Within hybrid DFT (HSE06), Fr3Lu2S6Y [C2/m, No. 12] is found to have a Debye characteristic temperature from elastic data of 226.7 K.
Within DFT (PBEsol), F6PdTl2 [P-3m1, No. 164] is found to have a Debye characteristic temperature from elastic data of 148.4 K.
Within DFT (PBEsol), CdGeK2Se4 [I-42m, No. 121] is found to have a Debye characteristic temperature from elastic data of 183.0 K.
F7HO2V4 [P1, No. 1] was studied in PET-OMat-S (machine-learned potential), where its Debye characteristic temperature from elastic data equals 443.5 K.
ScY2Zn [P4mm, No. 99] was studied in DFT (PBEsol), where its Debye characteristic temperature from elastic data equals 282.8 K.
SrLaCuSe3 [P21/m] was studied in DFT (PBEsol), where its Debye characteristic temperature from elastic data equals 237.2 K.
Fe2Pd3Pt3 [Fmmm, No. 69] was studied in DFT-LDA (remark: not the ground state), where its Debye characteristic temperature from elastic data equals 347.2 K.
CoIr2Zr [C2/m, No. 12] was studied in DFT (PBEsol), where its Debye characteristic temperature from elastic data equals 410.5 K.
Within DFT (PBEsol), BaCs2Hg2S4 [C2/m, No. 12] is found to have a Debye characteristic temperature from elastic data of 157.1 K.
Rb2AsSnH [P21/m] was studied in PET-OMat-S (machine-learned potential), where its Debye characteristic temperature from elastic data equals 148.7 K.
Within DFT (r2SCAN), CsTlTaCl6 [P3m1] is found to have a Debye characteristic temperature from elastic data of 133.0 K.
Within DFT (PBEsol), BaCrF8Sr2 [P-1, No. 2] is found to have a Debye characteristic temperature from elastic data of 297.8 K.